First-principles data

crystal; space group; case; functional; remark; work function Φ [eV]
Hf3Cu; P4/mmm; (110) surface, 8.8 Å film; DFT-PBEsol; -; 4.1
AuSn4Sb; C2/c; (001) surface, 5.9 Å film; HISS; doubtful; 4.5